{"formula": "Ca₃Al₂P₄", "sg": "C2/c", "case": "(001)-oriented surface", "xc": "DFT (r2SCAN)", "surface formation energy [J m⁻²]": 0.8}
{"formula": "RuRh₁₆Pt₇", "sg": "Cm", "case": "(111)-oriented surface", "xc": "DFT (r2SCAN)", "surface formation energy [J m⁻²]": 2.5}
{"formula": "MnIr₇", "sg": "Fm-3m", "case": "(110)-oriented surface", "xc": "DFT (r2SCAN)", "surface formation energy [J m⁻²]": 2.9}
{"formula": "Sc2Cu2Si3", "sg": "Cmcm", "case": "(112) surface", "xc": "DFT (r2SCAN)", "surface formation energy [J m⁻²]": 1.4}
{"formula": "ordered Sr₀.₇₅Ca₀.₂₅TiO₃", "sg": "C2", "case": "(101)-oriented surface", "xc": "DFT (r2SCAN)", "surface formation energy [J m⁻²]": 1.2}
{"formula": "TmCuW2O8", "sg": "P2/c", "case": "(111) surface", "xc": "DFT (r2SCAN)", "surface formation energy [J m⁻²]": 0.7}
{"formula": "ThPdSi", "sg": "P6₃mc", "case": "(10-13)-oriented surface", "xc": "DFT (PBEsol)", "surface formation energy [J m⁻²]": 1.6}
{"formula": "Cu₅S₄", "sg": "P3m1", "case": "(0001)-oriented surface", "xc": "DFT (r2SCAN)", "surface formation energy [J m⁻²]": 0.4}
{"formula": "Tl₈Ti₈W₇SeO₄₀F₈", "sg": "C2", "case": "(110)-oriented surface", "xc": "DFT (r2SCAN)", "surface formation energy [J m⁻²]": 0.5}
{"formula": "PaB4", "sg": "P4/mbm", "case": "(211) surface", "xc": "r2SCAN+rVV10", "surface formation energy [J m⁻²]": 2.5}
{"formula": "CuSn₁₅Te₁₆", "sg": "R3m", "case": "(12-32)-oriented surface", "xc": "r2SCAN+rVV10", "surface formation energy [J m⁻²]": 0.4}
{"formula": "YPtAl", "sg": "Pnma", "case": "(101)-oriented surface", "xc": "DFT (r2SCAN)", "surface formation energy [J m⁻²]": 1.3}
{"formula": "Pd16B3", "sg": "C2/c", "case": "(310) surface", "xc": "RPBE", "surface formation energy [J m⁻²]": 1.1}
{"formula": "Mg₂BN₂Cl", "sg": "C2/c", "case": "(001)-oriented surface", "xc": "DFT (r2SCAN)", "surface formation energy [J m⁻²]": 0.6}
{"formula": "Mg2Pt3Sn2", "sg": "R3m", "case": "(0001) surface", "xc": "DFT (r2SCAN)", "surface formation energy [J m⁻²]": 0.8}
{"formula": "ordered MgSe₀.₈S₀.₂", "sg": "Cmc2₁", "case": "(100)-oriented surface", "xc": "DFT (r2SCAN)", "surface formation energy [J m⁻²]": 0.5}
{"formula": "chrysoberyl (BeAl₂O₄)", "case": "(100)-oriented surface", "xc": "r2SCAN+rVV10", "surface formation energy [J m⁻²]": 2.4}
{"formula": "PrCuS₂", "sg": "P2₁/c", "case": "(102)-oriented surface", "xc": "DFT (r2SCAN)", "surface formation energy [J m⁻²]": 0.5}
{"formula": "Pb₁₆Tm₇ScSb₈O₄₈", "sg": "C2", "case": "(100)-oriented surface", "xc": "DFT (r2SCAN)", "surface formation energy [J m⁻²]": 0.8}
{"formula": "ordered Ag₂Ga₀.₈₇₅Al₀.₁₂₅BS₄", "sg": "I-4", "case": "(110)-oriented surface", "xc": "DFT (r2SCAN)", "surface formation energy [J m⁻²]": 0.4}
{"formula": "Ag2S3", "sg": "Fdd2", "case": "(010) surface", "xc": "DFT (r2SCAN)", "remark": "perhaps lowered by a distortion", "surface formation energy [J m⁻²]": 0.2}
{"formula": "CaZn", "sg": "Cmcm", "case": "(010)-oriented surface", "xc": "DFT (r2SCAN)", "surface formation energy [J m⁻²]": 0.5}
{"formula": "La₃Nd₂Sn₄", "sg": "P2₁/c", "case": "(011)-oriented surface", "xc": "r2SCAN+rVV10", "surface formation energy [J m⁻²]": 1.1}
{"formula": "BaCu9Sn4", "sg": "I4/mcm", "case": "(001) surface", "xc": "DFT (r2SCAN)", "surface formation energy [J m⁻²]": 0.8}